Calculated properties

MnPdAs [No. 129] (compare: mixture) was studied in BEEF-vdW against the same mixture, where its reaction energy for formation from competing phases with the BEEF-vdW functional equals 50 meV atom⁻¹.
Sc2Ni2Sn [No. 127] (compare: mixture) was studied in BEEF-vdW against the same mixture, where its reaction energy for formation from competing phases with the BEEF-vdW functional equals -35 meV atom⁻¹.